compound; symmetry; measured; functional; remark; result
ordered Ta0.5Nb0.5S4; P422; -; MACE-MPA-0 (machine-learned potential); -; second-order elastic constant C44 31.33 GPa
SnZn2GeO6; R3; -; SevenNet-l3i5 (machine-learned potential); -; "second-order elastic constant C44 71.91 GPa; ν (Hill average) 0.307; vL (polycrystal) 6.665 km/s; transverse elastic wave velocity in the polycrystal 3.517 km/s; elastic Debye temperature θD 528.7 K"
TiNbN2; P-6m2; -; PET-OMAD-S (machine-learned potential); -; "second-order elastic constant C44 120.6 GPa; ν (Hill average) 0.272; vL (polycrystal) 8.109 km/s; transverse elastic wave velocity in the polycrystal 4.535 km/s; elastic Debye temperature θD 700.8 K"
BaCd2P2; P-3m1; -; PET-MAD-S 1.6 (machine-learned potential); -; "second-order elastic constant C44 27.42 GPa; ν (Hill average) 0.256; vL (polycrystal) 4.179 km/s; transverse elastic wave velocity in the polycrystal 2.394 km/s; elastic Debye temperature θD 268.2 K"
SnSrI2; P-3m1; -; SevenNet-l3i5 (machine-learned potential); -; "second-order elastic constant C44 3.79 GPa; ν (Hill average) 0.354; vL (polycrystal) 2.590 km/s; transverse elastic wave velocity in the polycrystal 1.230 km/s; elastic Debye temperature θD 113.5 K"
Ni3PtSi8; R-3m; -; MACE-MPA-0 (machine-learned potential); -; "second-order elastic constant C44 36.25 GPa; ν (Hill average) 0.391; vL (polycrystal) 5.861 km/s; transverse elastic wave velocity in the polycrystal 2.483 km/s; elastic Debye temperature θD 344.9 K"
wurtzite HgS; -; "HgS (cinnabar, P3121): longitudinal speed of sound 2.4 km/s, transverse speed of sound 1.27 km/s; HgS (phase not stated): Debye temperature 152 K (calorimetric, extrapolated to 0 K)"; GGA-PBEsol; doubtful; "second-order elastic constant C44 11.03 GPa; ν (Hill average) 0.401; vL (polycrystal) 3.207 km/s; transverse elastic wave velocity in the polycrystal 1.302 km/s; elastic Debye temperature θD 148.2 K"
SnHf5N8; R-3m; -; MACE-MPA-0 (machine-learned potential); -; "second-order elastic constant C44 61.25 GPa; ν (Hill average) 0.319; vL (polycrystal) 5.196 km/s; transverse elastic wave velocity in the polycrystal 2.679 km/s; elastic Debye temperature θD 377.6 K"
Hg3Mg3S5Se; P3m1; -; PET-OMat-S (machine-learned potential); -; "second-order elastic constant C44 15.27 GPa; ν (Hill average) 0.347; vL (polycrystal) 3.861 km/s; transverse elastic wave velocity in the polycrystal 1.869 km/s; elastic Debye temperature θD 212.3 K"
Co2Mn2N; P4/mmm; -; PET-OMat-S (machine-learned potential); -; "second-order elastic constant C44 56.67 GPa; ν (Hill average) 0.293; vL (polycrystal) 5.600 km/s; transverse elastic wave velocity in the polycrystal 3.031 km/s; elastic Debye temperature θD 457.6 K"
Ni4Au3Ag2Sn3; P-3m1; -; MACE-MPA-0 (machine-learned potential); -; "second-order elastic constant C44 18.14 GPa; ν (Hill average) 0.428; vL (polycrystal) 3.371 km/s; transverse elastic wave velocity in the polycrystal 1.196 km/s; elastic Debye temperature θD 159.3 K"
Ti2MoCu3; P3m1; -; EAM (force field); doubtful: it relaxed to a cell whose proportions differ from the given one's by over 8%; second-order elastic constant C44 33.96 GPa
PI3; P63; -; SevenNet-l3i5+D3(BJ) (machine-learned potential); -; "second-order elastic constant C44 6.06 GPa; ν (Hill average) 0.251"
YAgS2; R-3m; -; PET-MAD-S 1.6 (machine-learned potential); -; "second-order elastic constant C44 8.35 GPa; ν (Hill average) 0.388"
ordered W0.25Mo0.75N; P-6m2; -; PET-OMat-S (machine-learned potential); -; second-order elastic constant C44 211.2 GPa
Sb2Te3; R-3m; -; PBE+D3(BJ); -; second-order elastic constant C44 36.77 GPa